Calculated properties

Compound, Space group, Theory, Average volume per atom [Å^3/atom]
cubic O8W3Zn2, "P213, no. 198", r²SCAN+U, 11.8
Ni5Cu2Be5Zn2, Pmm2, r2SCAN, 9.8
CuTaO3, C2/m, r²SCAN+U, 13.8
cubic Ag3P6Sn5, "I-43m, no. 217", HSEsol, 22.4
NaCuIn2Te4, I-42m, r²SCAN+rVV10, 33.3
trigonal Be3CuGaO5, "P3m1, no. 156", r2SCAN, 8.4
rhombohedral GaSe3Y, "R3m, no. 160", r²SCAN+rVV10, 26.3
Cu2InAlSeS3, P1, r2SCAN, 20.5
orthorhombic GaLuO7SbY, "Imma, no. 74", r2SCAN, 11.8
LaGa(BO3)2, R-3, r2SCAN, 11.0
orthorhombic B4LuW, "Cmmm, no. 65", HSE06, 10.2
triclinic ordered W0.5Mo0.5S4, "P1, no. 1", vdW-DF-cx, 22.5
trigonal C6LiSi6, "P3m1, no. 156", r2SCAN, 10.8
Cu6MnTaS8, P-4m2, r2SCAN, 20.2
Pa2Ir2Sn, P4/mbm, r2SCAN, 21.4
Hf(TeO3)2, R-3, r²SCAN+rVV10, 18.1
ScZr, P-6m2, r2SCAN, 24.0
orthorhombic C2PV4, "Cmcm, no. 63", r2SCAN, 10.7
tetragonal Ba8O9Sr, "I4/mmm, no. 139", HSE06, 20.7
orthorhombic CoGa2GeLi2Mn3Ni3, "Imm2, no. 44", r2SCAN, 12.1
monoclinic AlCs2GaSe4, "C2, no. 5", r2SCAN, 34.9
orthorhombic KO6SbTi2, "Pma2, no. 28", r2SCAN, 13.1
tetragonal InKPt2, "I-42d, no. 122", r²SCAN+rVV10, 22.0
Y2CF2, P63mc, r2SCAN, 14.8